Task: estimate the r2SCAN result for Mn6Ga6AlSi5 in P4mm.
Answer: calculated density 6.82 g/cm3, energy relative to competing phases 134 meV atom⁻¹, E_coh 3.63 eV/atom and DOS at the Fermi level 0.09 per eV per atom

Q: What does r2SCAN give for K5BaNb6O18 in P4/mmm?
A: The calculated density is 5.02 g/cm3, the energy relative to competing phases is 2 meV atom⁻¹, the E_coh is 6.05 eV/atom and the DOS at the Fermi level is 0.13 per eV per atom.

Task: estimate the r2SCAN result for YZrSiO4(PO4) in I-4m2.
Answer: calculated density 4.47 g/cm3, energy relative to competing phases 27 meV atom⁻¹ and E_coh 6.72 eV/atom

Task: estimate the r2SCAN result for TiCu3Au2 in P4/mmm.
Answer: calculated density 12.24 g/cm3, energy relative to competing phases 72 meV atom⁻¹, E_coh 4.04 eV/atom and DOS at the Fermi level 0.41 per eV per atom

Q: What does r2SCAN give for BaAu2O2 in I41/amd?
A: The calculated density is 9.77 g/cm3, the energy relative to competing phases is 77 meV atom⁻¹ and the E_coh is 4.18 eV/atom.

Task: estimate the r2SCAN+U result for Cu3PdO4 in Pmmm.
Answer: calculated density 6.67 g/cm3 and energy relative to competing phases 19 meV atom⁻¹

Task: estimate the r2SCAN result for CaY2HfSe6 in C2/m.
Answer: calculated density 5.23 g/cm3 and E_coh 5.15 eV/atom

Q: What does r2SCAN give for Ti6IrCu in Pm-3?
A: The calculated density is 7.24 g/cm3, the energy relative to competing phases is 25 meV atom⁻¹, the E_coh is 5.22 eV/atom and the DOS at the Fermi level is 0.87 per eV per atom.

Q: What does r2SCAN+rVV10 give for MgPtTe in F-43m?
A: The calculated density is 9.08 g/cm3, the energy relative to competing phases is 77 meV atom⁻¹, the E_coh is 4.19 eV/atom and the DOS at the Fermi level is 0.13 per eV per atom.

Task: estimate the r2SCAN result for BaMn2Ge4As3 in Amm2.
Answer: calculated density 5.37 g/cm3, energy relative to competing phases 154 meV atom⁻¹, E_coh 3.62 eV/atom and DOS at the Fermi level 0.27 per eV per atom

Q: What does r2SCAN give for Na3Os5Pb2 in P-1 (no spin)?
A: The calculated density is 10.95 g/cm3, the E_coh is 4.99 eV/atom and the DOS at the Fermi level is 0.495 per eV per atom.

Task: estimate the r2SCAN result for ZrNb2Fe5 in R-3m.
Answer: calculated density 7.98 g/cm3, E_coh 5.25 eV/atom and DOS at the Fermi level 0.751 per eV per atom

Q: What does r2SCAN+U give for LiNi5CoO8 in Immm?
A: The calculated density is 5.83 g/cm3 and the energy relative to competing phases is 11 meV atom⁻¹.

Task: estimate the r2SCAN result for Pa2GeS in R-3m.
Answer: calculated density 10.31 g/cm3, energy relative to competing phases -6 meV atom⁻¹, E_coh 6.06 eV/atom and DOS at the Fermi level 1.18 per eV per atom

Q: What does r2SCAN give for SrScO in P2/m?
A: The calculated density is 3.09 g/cm3, the energy relative to competing phases is 67 meV atom⁻¹, the E_coh is 4.96 eV/atom and the DOS at the Fermi level is 0.54 per eV per atom.

Q: What does r2SCAN give for AuScHfO5 in P2_1?
A: The calculated density is 8.51 g/cm3 and the E_coh is 6.16 eV/atom.

Task: estimate the r2SCAN result for LiSc2CuGaH in P4/nmm.
Answer: calculated density 4.30 g/cm3, energy relative to competing phases 39 meV atom⁻¹, E_coh 3.58 eV/atom and DOS at the Fermi level 0.29 per eV per atom

Q: What does r2SCAN+rVV10 give for CuInAlTe4 in C222_1?
A: The calculated density is 5.39 g/cm3, the energy relative to competing phases is 22 meV atom⁻¹ and the E_coh is 3.29 eV/atom.

Q: What does r2SCAN+U give for CrOF in Pmn2_1?
A: The calculated density is 4.58 g/cm3 and the energy relative to competing phases is 47 meV atom⁻¹.

Task: estimate the r2SCAN+rVV10 result for BiSb2S5 in Ama2.
Answer: calculated density 5.02 g/cm3, energy relative to competing phases 16 meV atom⁻¹ and E_coh 3.27 eV/atom

Q: What does r2SCAN+U give for vanadium(III) oxide in Pbcn?
A: The calculated density is 5.06 g/cm3.
Experimentally, V2O3 (R-3c) has a density of 4.87 g/cm³ (293 K).

Q: What does r2SCAN+rVV10 give for Ag2Ge2RuS5 in P1?
A: The calculated density is 5.30 g/cm3, the energy relative to competing phases is 88 meV atom⁻¹, the E_coh is 3.97 eV/atom and the DOS at the Fermi level is 0.08 per eV per atom.

Q: What does r2SCAN+rVV10 give for Bi2NiSiS6 in P1?
A: The calculated density is 4.97 g/cm3, the energy relative to competing phases is 56 meV atom⁻¹ and the E_coh is 3.83 eV/atom.

Q: What does r2SCAN give for FeAl2Ge in P2/m?
A: The calculated density is 4.93 g/cm3, the energy relative to competing phases is 36 meV atom⁻¹, the E_coh is 4.08 eV/atom and the DOS at the Fermi level is 0.01 per eV per atom.